Computed values

crystal, space group, system, method, remark, result
manganese monoxide (MnO), No. 166, "point defect Fe(Mn), 1-in-14 doping, with -3.6% equibiaxial strain parallel to (0001)", PBEsol, -, net spin magnetization integrated over the cell 1 μB; maximum local spin moment 4.248 μB
NbMoSe4, C2/m, "sheet, 1 layer", rVV10, -, electronic DOS in a window of about ±0.2 eV centered on the Fermi energy 0.684 states/eV per atom
Bi3Te2Se2 (110) surface, No. 12, 12.5 Å thick film, r²SCAN+SOC, -, electronic DOS in a window of about ±0.2 eV centered on the Fermi energy 0.368 states/eV per atom
Tl3BO3, P63/m, "neutral O vacancy, 28-atom cell, from the pure elements", PBEsol, -, defect formation energy 4.71 eV
La14YAl, No. 123, "point defect V(La)⁰ (site 2 of 5), 32-atom host supercell", HSE12s, -, electronic DOS in a window of about ±0.4 eV centered on the Fermi energy 1.280 states/eV per atom
ScTlGeBr6, No. 149, -, PBEsol, -, θD^el 121.4 K
In2Ga5Sb7, No. 1, "point defect Te(Sb) (site 5 of 7), site fraction 1/14", r2SCAN, doubtful, substitution energy E_sub 0.29 eV
Sr2SnS3, No. 15, -, HSE06, doubtful: it includes the strain energy of another functional's geometry, formation energy from the elements -1.67 eV per atom
titanium monofluoride (TiF), -, "point defect Cl(F) in a sheet, site fraction 1/18", PBEsol, -, electronic DOS in a window of about ±0.4 eV centered on the Fermi energy 0.400 states/eV per atom
Ba3In2As4, No. 12, -, HSE06, -, minimum nearest-neighbour distance 2.589 Å
Pt3Ni4, Immm, "(010) surface, 3.6 Å film", PBEsol, -, electronic DOS in a window of about ±0.2 eV centered on the Fermi energy 1.734 states/eV per atom; spin polarization ratio near the Fermi energy -56.43 %; maximum local spin moment 0.845 μB
Tl2ReCl6 (111) surface, No. 225, 11.2 Å thick film, HSE06, not the ground state, mean NN distance 2.577 Å; film thickness (nucleus to nucleus) 8.542 Å; minimum nearest-neighbour distance 2.345 Å
BaCeN2, No. 194, "point defect N(i)⁰, 32-atom host supercell, chemical potentials taken from the elemental phases", MS1, doubtful: it includes the strain energy of another functional's geometry, defect formation energy 1.02 eV
Ba2WO3F4, No. 9, "point defect Br(F) (site 3 of 4), site fraction 1/16", r2SCAN, doubtful: the cell isn't fully relaxed, substitution energy E_sub 3.01 eV
CoPtNi3Al5, No. 99, -, rev-vdW-DF2, -, electronic DOS in a window of about ±0.4 eV centered on the Fermi energy 0.461 states/eV per atom
Sc2Se2Te (100) surface, No. 71, 3.9 Å thick film, HSEsol, doubtful: it includes the strain energy of another functional's geometry, surface formation energy 0.69 J/m^2